Calculated properties

Crystal; Case; Functional; Remark; Result
thermal ALD of CoSi2 on Si-terminated CoSi2(111) from Co(CH2CHCH2)(CO)3, then SiH2Cl2; doses: 10 Pa for 2 s then 100 Pa for 10 s, with 5 s purges; a mean-field microkinetic model on optB88-vdW//rev-vdW-DF2 (worse than guessing on published processes); "this model missed its lab check; growth from the precursor alone may be false; the model has no sink for the precursor's carbon, so any that stays limits growth; saturation is unsure, as dense layers rebuild the surface; no growth of CoSi2, with solid C favoured; that may be false, as this functional puts deposition too far uphill"; "net Co growth per cycle (100 °C) 0.00 atoms/nm²; net Si growth per cycle (100 °C) 0.00 atoms/nm²"
thermal ALD cycle Co(CO)3(NO) → purge → Si3H8 → purge for CoSi on the Co/Si-terminated (100) surface of CoSi; doses: 10 Pa for 2 s then 100 Pa for 10 s, with 5 s purges; a mean-field microkinetic model on r²SCAN+rVV10//rev-vdW-DF2 (worse than guessing on published processes); "this model missed its lab check; growth from the precursor alone may be false; the model has no sink for the precursor's carbon, so any that stays limits growth; saturation is unsure, as dense layers rebuild the surface; the slab's lower magnetic state isn't used; no growth of CoSi, with solid Si3N4 favoured; that may be false, as this functional puts deposition too far uphill; the precursor alone deposits more if its residues can form a compound; not yet steady"; "net Co growth per cycle (200 °C) 0.037 atoms/nm²; net Si growth per cycle (200 °C) 0.074 atoms/nm²"